Simulation summary

| Crystal | Space group | Case | Functional | Electronic density of states near the Fermi level (within about 0.4 eV) [states/eV per atom] |
|---|---|---|---|---|
| CdMg3Li4 | R-3m | copper at the magnesium position (8-fold site), on 1 of 12 sublattice sites | DFT-LDA | 0.362 |
| Ti | Fm-3m | - | revTPSS | 1.671 |
| AuCu3-type Sn3La | - | antimony at the tin position, on 1 of 24 sublattice sites | rSCAN | 0.549 |
| MoSeTe | Pm | - | r2SCAN+rVV10 | 0.295 |